Computed values

Formula	Symmetry	lab value	Functional	Remark	Result
BaBiO2I	Cmcm	-	HSE06 hybrid DFT	-	E_f -1.88 eV/atom
NaLaS2	R-3m	-	HSE06 hybrid DFT	-	calculated minimum direct band gap 3.81 eV
LuCuTe2	P21/m	-	r2SCAN meta-GGA	-	total magnetic moment per atom 0.00 μB/atom
Pb2Fe5O9	Cm	-	r2SCAN+U	-	maximum local magnetic moment 3.96 Bohr magnetons; saturation magnetisation μ_0M_s 0.00 T; E(lowest non-FM order) − E(FM) -115.4 meV per magnetic atom
Tl2Hg3S4	C2/c	-	r2SCAN meta-GGA	-	total magnetic moment per atom 0.00 μB/atom
Au2HfCl4F2	Fmmm	-	a learned potential, harmonic, on a structure that the potential relaxed and DFT didn't	-	lowest zone-center optical phonon frequency (MLIP, imaginary shown as negative) 18 cm⁻¹; MLIP highest zone-center phonon frequency without the non-analytical correction 453 cm⁻¹; lowest cell-doubling zone-boundary phonon frequency (MLIP, imaginary modes shown as negative) 14 cm⁻¹; largest imaginary phonon frequency from a machine-learning potential (given as negative, 0 if none) 0 cm⁻¹; highest phonon wavenumber calculated with a machine-learning force field 632 cm⁻¹; ⟨ωph⟩ (ML potential) 182 cm⁻¹
Y2MgFeO6	P21/c	-	r2SCAN+U	-	total magnetic moment per atom 0.00 μB/atom
ordered Ta0.5Nb0.5O2Cl	P21/m	-	r2SCAN+rVV10	-	ρ 5.38 g/cm³; formation energy ΔEcp relative to the most competing phases 20 meV/atom; atomization energy per atom 6.24 eV/atom
NiRuO2(OH)2	Fdd2	-	a study of an altermagnet's splitting in HSE06 (with r2SCAN+U's k-mesh correction)	from a coarse k-mesh	HSE06 mean altermagnetic band splitting 0.054 eV
Li3FeSiO5	C2	-	r2SCAN+U	-	maximum local magnetic moment 3.85 Bohr magnetons; saturation magnetisation μ_0M_s 0.00 T; E(lowest non-FM order) − E(FM) -165 meV per magnetic atom
ZnSeO3·H2O	P21/c	-	r2SCAN+rVV10	-	total magnetic moment per atom 0.00 μB/atom
Zr2IBr3	R3	-	HSE06 hybrid DFT	-	calculated bandgap 0.78 eV
BaHgO2	P63/mmc	-	HSE06 hybrid DFT	-	total magnetic moment per atom 0.00 μB/atom
Na2BiAuO4	P-1	-	r2SCAN meta-GGA	-	ρ 6.90 g/cm³; formation energy ΔEcp relative to the most competing phases 40 meV/atom; atomization energy per atom 3.57 eV/atom
TlB2F7	Pa-3	-	r2SCAN0	-	E_f -2.97 eV/atom
TlMn2Cr2O8	Cmcm	-	r2SCAN+rVV10	-	average volume per atom 14.4 Å3/atom
TlAuF4	Immm	-	HSE06 hybrid DFT	-	calculated bandgap 3.53 eV
PtO2	C2/m	PtO2 (phase not stated): formation enthalpy -133.3 kJ/mol	r2SCAN meta-GGA	-	E_f -0.60 eV/atom
La2ZnNiO6	R-3	-	r2SCAN+U	-	E_f -2.55 eV/atom
MgV2O6	I4/mmm	-	r2SCAN meta-GGA	-	ρ 1.49 g/cm³; formation energy ΔEcp relative to the most competing phases 48 meV/atom; atomization energy per atom 5.74 eV/atom
FeCoSi	P-3m1	-	DFT (PBE)	-	E_f -0.40 eV/atom
MnVO3	P1	-	r2SCAN meta-GGA	-	maximum local magnetic moment 3.75 Bohr magnetons; saturation magnetisation μ_0M_s 0.00 T; E(lowest non-FM order) − E(FM) -14.1 meV per magnetic atom
Cs2Fe(SO4)2	C2/m	-	r2SCAN meta-GGA	-	ρ 3.66 g/cm³; formation energy ΔEcp relative to the most competing phases 68 meV/atom; atomization energy per atom 4.41 eV/atom
KZnScTe3	Cmcm	-	r2SCAN meta-GGA	-	total magnetic moment per atom 0.00 μB/atom
Mn3Co2Si3	P63/mcm	-	r2SCAN meta-GGA	-	ρ 6.41 g/cm³; formation energy ΔEcp relative to the most competing phases 57 meV/atom; atomization energy per atom 4.52 eV/atom; total density of states (TDOS) at EF 0.36 per eV per atom
CoGaAl2O6	R3	-	r2SCAN+U	-	average volume per atom 8.8 Å3/atom
Sr5V2P2O6	P63/mmc	-	r2SCAN+U	-	maximum local magnetic moment 0.44 Bohr magnetons; saturation magnetisation μ_0M_s 0.00 T; E(lowest non-FM order) − E(FM) -39.7 meV per magnetic atom
ordered Sn0.2Ge0.8Te	R3m	-	DFT (PBEsol)	-	E_f -0.13 eV/atom
La6CoBi2	P21/c	-	r2SCAN meta-GGA	-	calculated bandgap 0.00 eV
CsKO	R-3m	-	rev-vdW-DF2	-	calculated difference between the minimum direct gap and the fundamental band gap of the freestanding monolayer 0.34 eV; monolayer ionization potential 2.05 eV; vacuum level offset ΔE_vac between the two sides of an isolated layer 0.00 eV; calculated band gap increase from bulk to freestanding monolayer -0.53 eV; net sheet magnetisation of a free-standing layer 0 μB per nm²
LaAgAu	P-62m	-	r2SCAN meta-GGA	-	E_f -0.64 eV/atom
HfMoTe2S2	P3m1	-	r2SCAN meta-GGA	-	formation energy ΔEcp relative to the most competing phases 7 meV/atom; total density of states (TDOS) at EF 0.09 per eV per atom